DFT results

With r²SCAN+rVV10, we obtain for C15H17Cl2NO2 in P-1, triclinic an energy spacing of the two uppermost valence bands of 0.08 eV. Calculations on Cs2Ga3As5O18 in C2/c, monoclinic with r2SCAN yield an energy spacing of the two uppermost valence bands of 0.00 eV. Calculations on TaYBa2S6 in Fm-3m, cubic with r²SCAN+rVV10 yield an energy spacing of the two uppermost valence bands of 0.00 eV. Calculations on UK2O2Se2 in C2/m, monoclinic with r2SCAN yield an energy spacing of the two uppermost valence bands of 0.16 eV. With r2SCAN, we obtain for LiMg2RuH7 in P63/mmc an energy spacing of the two uppermost valence bands of 0.00 eV. With r²SCAN+rVV10, we obtain for C6H14O2S2 in P-1, triclinic an energy spacing of the two uppermost valence bands of 0.52 eV. Calculations on P2TeS6 in R3, rhombohedral with r²SCAN+rVV10 yield an energy spacing of the two uppermost valence bands of 0.77 eV. Calculations on C25H28N2O12S2 in P1, triclinic with r²SCAN+rVV10 yield an energy spacing of the two uppermost valence bands of 0.29 eV. With r2SCAN, we obtain for CaSiF6·2H2O in P21/c, monoclinic an energy spacing of the two uppermost valence bands of 0.00 eV. With r²SCAN+rVV10, we obtain for BiAgKRb in Amm2, orthorhombic an energy spacing of the two uppermost valence bands of 0.07 eV. With r2SCAN, we obtain for ScTm2Na3Se6 in C2/m, monoclinic an energy spacing of the two uppermost valence bands of 0.00 eV. Calculations on ZrY3K3S8 in R-3m, rhombohedral with r²SCAN+rVV10 yield an energy spacing of the two uppermost valence bands of 0.00 eV. Calculations on Be3ZnO4 in I-42m, tetragonal with r2SCAN yield an energy spacing of the two uppermost valence bands of 0.00 eV. With r²SCAN+rVV10, we obtain for Na2CdSnSe4 in I-4 an energy spacing of the two uppermost valence bands of 0.34 eV. Calculations on C17H18N4S in P-1 with r²SCAN+rVV10 yield an energy spacing of the two uppermost valence bands of 0.00 eV. Calculations on TaCa2N3 in Cmc21, orthorhombic with r2SCAN yield an energy spacing of the two uppermost valence bands of 0.11 eV. Calculations on CuSmSrSe2S in Cmcm, orthorhombic with r2SCAN yield an energy spacing of the two uppermost valence bands of 0.00 eV. With r2SCAN, we obtain for WTl4O5 in I4/m, tetragonal an energy spacing of the two uppermost valence bands of 0.72 eV. Calculations on Cs3SmP2S8 in P21/c with r²SCAN+rVV10 yield an energy spacing of the two uppermost valence bands of 0.00 eV. With r²SCAN+rVV10, we obtain for FrSb2 in C2/m, monoclinic an energy spacing of the two uppermost valence bands of 0.57 eV. Calculations on C7H8O in P21, monoclinic with r²SCAN+rVV10 yield an energy spacing of the two uppermost valence bands of 0.00 eV. With r²SCAN+rVV10, we obtain for HgTl3Na3Cl8 in R-3m, rhombohedral an energy spacing of the two uppermost valence bands of 0.24 eV. Calculations on C6H24Cl6N3Sb in P-1, triclinic with r²SCAN+rVV10 yield an energy spacing of the two uppermost valence bands of 0.11 eV. Calculations on ZnCaBaAs2 in Cmc21, orthorhombic with r²SCAN+rVV10 yield an energy spacing of the two uppermost valence bands of 0.00 eV. Calculations on CsScC2O6 in C2/c, monoclinic with r2SCAN yield an energy spacing of the two uppermost valence bands of 0.00 eV. Calculations on ekanite (ThCa2Si8O20) with r2SCAN yield an energy spacing of the two uppermost valence bands of 0.00 eV. Calculations on Pd2P2O7 (palladium pyrophosphate) in C2/m, monoclinic with r2SCAN yield an energy spacing of the two uppermost valence bands of 0.10 eV. Calculations on HgNaKTe2 in I-4m2, tetragonal with r²SCAN+rVV10 yield an energy spacing of the two uppermost valence bands of 0.36 eV. Calculations on Ca(OH)Cl (calcium chloride hydroxide) in P63mc, hexagonal with r2SCAN yield an energy spacing of the two uppermost valence bands of 0.00 eV. Calculations on HgBaNaAs in F-43m, cubic with r²SCAN+rVV10 yield an energy spacing of the two uppermost valence bands of 0.68 eV. Calculations on K5AsS4Br2 in Amm2, orthorhombic with r²SCAN+rVV10 yield an energy spacing of the two uppermost valence bands of 0.07 eV. With r²SCAN+rVV10, we obtain for In2ScKBr6 in R-3, rhombohedral an energy spacing of the two uppermost valence bands of 0.06 eV.